Computed values

Cl3O6Sc (space group R32)
functional: r2SCAN
electronic part of the relative permittivity (ε_el): 2.40
lowest optical phonon frequency at Γ: -67 cm^-1
maximum phonon frequency ω_max at Γ (with NAC): 921 cm^-1